Calculated properties

Ir(CH2CHCH2)3* dissociation to Ir(CH2CHCH2)2(CH2CCH2)* + H* on O/Ir(211) with 7.7 O atoms/nm², A = 1.82 nm² by rev-vdW-DF2 -> length of the breaking C-H bond in the transition state 1.65 angstrom, TS imaginary mode frequency with a frozen slab (absolute value) 526 cm-1, net atomic Bader charges summed over the adsorbate in the transition state -0.02 e, E_ZPE(TS) − E_ZPE(IS) -0.27 eV
CH3CH2CH(a) → CH3CH2C(a) + H(a) on the Rh(100) facet by rev-vdW-DF2 -> length of the breaking C-H bond in the transition state 1.45 angstrom, TS imaginary mode frequency with a frozen slab (absolute value) 481 cm-1, net atomic Bader charges summed over the adsorbate in the transition state -0.28 e, E_ZPE(TS) − E_ZPE(IS) -0.08 eV